{"compound": "amorphous Al2O3 film surface carrying 7.2 fluorine atoms per nm²", "system": "reaction Al(acac)3* → Al vacancy + Al(acac)3(g) at a top Al atom (originally bonded to 2 O and 2 F), 1.11 nm² cell", "method": "ωB97M-V//r²SCAN+rVV10", "remark": "not checked against measurements; a state may be metastable; crowded by its periodic images; one patch of a glass that a learned potential made; the surface is metastable, as it has a lower form", "desorption energy of the etching product [eV]": 2.41}
{"compound": "AlF3/α-AlF3(01-12) with one AlF3 unit added", "system": "reaction Al(C2H5)3* → Al(C2H5)3(g) at the added Al atom (originally bonded to 5 F), 1.92 nm² cell", "method": "ωB97M-V//r²SCAN+rVV10", "remark": "not checked against measurements; a state may be metastable", "desorption energy of the etching product [eV]": 2.23}
{"compound": "chlorinated (-111)-oriented slab of monoclinic HfO2 with 9.2 × 10¹⁴ chlorine atoms per cm²", "system": "reaction Hf(py)2* + 4 Cl* → Hf vacancy + HfCl4(py)2(g) (py = pyridine) at a top Hf atom (originally bonded to 4 O and 3 Cl), 1.31 nm² cell", "method": "RPBE//r²SCAN+rVV10", "remark": "not checked against measurements; a state may be metastable; crowded by its periodic images; includes the strain of a crowded layer; may include a rearrangement of the surface", "desorption energy of the etching product [eV]": -0.73}